DFT results

[LDA] GaAs, [110]–[001] shear strain: +1.5%: mean electron effective mass = 0.02 electron masses [experiment: unstrained GaAs (F-43m): electron mass = 0.0665 m_e (bulk)]
[r²SCAN+rVV10] AlB7As8 (Imm2): mean electron effective mass = 0.33 electron masses
[PW91] Ga₄Al₄P₃As₅ (Pm, No. 6): mean electron effective mass = 0.15 electron masses
[GGA-PBEsol] Cd4Mg3ZnTe8 (I-4m2): mean electron effective mass = 0.10 electron masses
[GFN1-xTB (tight binding)] 24R-SiC (R3m), -0.5% biaxial strain in the (0001) plane: mean electron effective mass = 0.58 electron masses [experiment: unstrained SiC (phase not stated): electron mass = 0.6 m_e (mean value)]
[PBE+D3(BJ)] KLaSn₂O₆ (P4/mmm, No. 123), uniaxially strained by +2% along [001]: mean electron effective mass = 0.21 electron masses
[vdW-DF-C09] cubic perovskite PbSnO₃, uniaxially strained by +1% along [001]: mean electron effective mass = 0.22 electron masses
[r²SCAN] AgCd2AlTe4 (P1): mean electron effective mass = 0.11 electron masses
[r²SCAN] orthorhombic SnSe (Pnma, No. 62) (remark: doubtful): mean electron effective mass = 0.21 electron masses
[r²SCAN] TlBiS₂ (R3̄m, No. 166): mean electron effective mass = 0.19 electron masses
[r²SCAN] MgGeO₂ (P3m1, No. 156): mean electron effective mass = 0.62 electron masses
[GLLB-SC] GeC₃O₈ (C2, No. 5), +1.5% biaxial strain parallel to (001): mean electron effective mass = 0.96 electron masses